Computed values

[GGA-PBEsol] AgNi2GaF8 (space group No. 65), neutral fluorine vacancy (VF) (4-fold site), periodic cell with 24 atoms: total spin magnetic moment of the cell = 7 μ_B, max. atomic spin moment m_s = 1.644 μ_B
[SCAN] K2NaGaI4 (space group No. 10), neutral gallium on the iodine site (GaI) (next to 2 Ga, 3 K and 1 Na), periodic cell with 32 atoms: total spin magnetic moment of the cell = 2 μ_B, max. atomic spin moment m_s = 0.367 μ_B
[OFR2] ordered CdS0.375Se0.625 (space group No. 156), substitutional antimony impurity at the selenium site (SbSe) (site 2 of 5), 1-in-15 replacement (remark: doubtful: the moment doesn't fit the electron count, so bands are partly filled on this k-mesh): total spin magnetic moment of the cell = 0.556 μ_B, max. atomic spin moment m_s = 0.126 μ_B
[rev-vdW-DF2] TeO3 (space group R-3c), Sn substituting for Te, 1 in 8: total spin magnetic moment of the cell = 1.999 μ_B, max. atomic spin moment m_s = 0.154 μ_B
[LDA] Mg3BN3 (space group No. 194), substitutional germanium impurity at the nitrogen site (GeN) (4-fold site), 1-in-18 replacement: total spin magnetic moment of the cell = 1 μ_B, max. atomic spin moment m_s = 0.454 μ_B
[HSE] Al4PAsSb2 (space group R3m), neutral Al vacancy (next to 1 P and 3 Sb), 32-atom cell (remark: doubtful): total spin magnetic moment of the cell = 0.499 μ_B, max. atomic spin moment m_s = 0.163 μ_B
[r²SCAN+D3(BJ)] Mg2BiPO6 (space group No. 63), substitutional silicon impurity at the bismuth site (SiBi), 1-in-4 replacement: total spin magnetic moment of the cell = 1 μ_B, max. atomic spin moment m_s = 0.182 μ_B
[rVV10] orthorhombic CuGeO3 (space group No. 51), substitutional chromium impurity at the germanium site (CrGe), 1-in-6 replacement (remark: not the ground state; doubtful: two programs disagree under rVV10): total spin magnetic moment of the cell = 6 μ_B
[r²SCAN] fergusonite GdNbO4, substitutional copper impurity at the niobium site (CuNb), 1-in-4 replacement: total spin magnetic moment of the cell = 28 μ_B, max. atomic spin moment m_s = 6.923 μ_B
[r²SCAN+rVV10] beta-Al2TiO5 (space group No. 63), substitutional chromium impurity at the aluminum site (CrAl), with 12.5% chromium: total spin magnetic moment of the cell = 3 μ_B, max. atomic spin moment m_s = 2.459 μ_B
[HSE] CuBS2 (space group No. 122), substitutional lead impurity at the copper site (PbCu), with 10% lead (remark: doubtful): total spin magnetic moment of the cell = 0.250 μ_B, max. atomic spin moment m_s = 0.018 μ_B
[GGA-PBEsol] baddeleyite-type TaNO, substitutional lutetium impurity at the tantalum site (LuTa), with 6.25% lutetium (remark: doubtful: the moment doesn't fit the electron count, so bands are partly filled on this k-mesh): total spin magnetic moment of the cell = 0.983 μ_B, max. atomic spin moment m_s = 0.182 μ_B